First-principles data

## tetragonal HfO3Sr in I4/mcm
DFT (LDA) results
computed VBM–CBM gap: 3.96 eV
experiment: HfO3Sr (cubic perovskite, Pm-3m): band gap = 6.1 eV

## CSi5 in C222, +4.5% biaxial strain in the (010) plane, other dimensions held
M05-2X results
computed VBM–CBM gap: 2.53 eV